| formula | space group | system | functional | result |
|---|---|---|---|---|
| Mg$_2$HgS$_3$ | Fdd2 | - | r2SCAN meta-GGA | density 4.04 g/cm³; energy above competing phases 34 meV/atom; cohesive energy 3.29 eV/atom |
| Fe4Ni3 | P-1 | - | r2SCAN meta-GGA | ratio of the second-greatest to the greatest of the three principal plasma energies 0.99; share of sunlight that a flat surface absorbs 35 %; transmittance of daylight through a film 10 nm thick 19 %; plasmonic quality −ε1/ε2 at 633 nm 0.14; reflectance at 633 nm 59 %; contrast of the reflectance between polarisations at 633 nm 3 points |
| SrGa2O4 | P63 | - | r2SCANh | formation energy -2.46 eV/atom |
| Bi$_3$Te$_2$S | P$\bar{3}$m1 | (0001)-oriented surface | r2SCAN+rVV10 | ionization potential 5.22 eV |
| Na$_3$Lu(PO$_4$)$_2$ | C2/m | - | r2SCAN0 | calculated band gap 7.88 eV |
| Ti$_2$GaSb$_3$ | P$\bar{4}$m2 | - | r2SCAN meta-GGA | volume 20.3 Å³/atom |
| Sc$_2$OsSn | P4/mmm | - | r2SCAN meta-GGA | spin polarisation of the current, negative for the minority spin 0.00 %; lowest plasma frequency of any direction 3.72 eV; highest plasma frequency of any direction 4.36 eV; resistivity times mean free path 24.4 10⁻¹⁶ Ω m²; resistivity times mean free path, along the best axis 18.8 10⁻¹⁶ Ω m²; resistivity times mean free path, along the worst axis 28.6 10⁻¹⁶ Ω m² |
| ilmenite magnesium metastannate | - | - | PBE0 | magnetic moment 0.00 μB/atom |